Task: estimate the DFT (PBE) result for Be2C (Fm-3m) (-2.25% uniaxial strain along [111], other dimensions held).
Answer: me* 0.30 mₑ